Crystal  Space group  Case  Functional  Result
tetragonal Mn$_{2}$PtPdNi$_{2}$ intermetallic  P4/mmm  at 2 GPa  r2SCAN meta-GGA  volume 13.3 Å³/atom
CaBi2S4  R-3m  -  LDA (VWN)  hole mass (harmonic mean over directions) 0.910 m_e
tetragonal CoPd$_{4}$Zn intermetallic  P4/mmm  -  rVV10  elastic constant C13 145.0 GPa; elastic constant C33 186.5 GPa; elastic constant C44 85.32 GPa; largest spin moment on one atom 2.095 μB; magnetocrystalline anisotropy per volume (positive for an easy axis) -0.473 MJ/m³; orbital moment of the most magnetic element 0.119 μB
cubic NCl  F$\bar{4}$3m  -  rev-vdW-DF2  energy of formation 2.44 eV/atom